Simulation summary

cubic intermetallic MgPtSn in F-43m / r2SCAN / calculated density 8.99 g/cm³ / decomposition energy (negative if stable) -35 meV per atom / E_coh per atom 4.28 eV per atom / density of states at the Fermi energy 0.41 per eV per atom
trigonal mercury zirconium titanium sulfide HgZr2TiS6 in P-3m1 / r2SCAN / calculated density 4.43 g/cm³ / decomposition energy (negative if stable) 27 meV per atom / E_coh per atom 4.92 eV per atom
tetragonal intermetallic Pd4Zn in I4/m / r2SCAN / calculated density 11.17 g/cm³ / decomposition energy (negative if stable) 4 meV per atom / E_coh per atom 3.86 eV per atom / density of states at the Fermi energy 0.85 per eV per atom
orthorhombic intermetallic Li2Mo5Ni12 in Immm / r2SCAN / calculated density 8.67 g/cm³ / decomposition energy (negative if stable) 43 meV per atom / E_coh per atom 4.59 eV per atom / density of states at the Fermi energy 0.70 per eV per atom
cubic intermetallic ThRu in Pm-3m / r2SCAN+rVV10 / calculated density 12.53 g/cm³ / decomposition energy (negative if stable) 208 meV per atom / E_coh per atom 6.88 eV per atom / density of states at the Fermi energy 0.32 per eV per atom
hexagonal yttrium silver silicide YAgSi in P-62m / r2SCAN / calculated density 6.23 g/cm³ / decomposition energy (negative if stable) -41 meV per atom / E_coh per atom 4.53 eV per atom / density of states at the Fermi energy 0.13 per eV per atom
trigonal potassium indium oxide K2InO in P-3m1 / optB86b-vdW / calculated density 3.81 g/cm³ / decomposition energy (negative if stable) 63 meV per atom / density of states at the Fermi energy 0.11 per eV per atom
tetragonal barium iridium boride BaIr2B2 in I4/mmm / r2SCAN+rVV10 / calculated density 10.30 g/cm³ / decomposition energy (negative if stable) 15 meV per atom / E_coh per atom 6.58 eV per atom / density of states at the Fermi energy 0.23 per eV per atom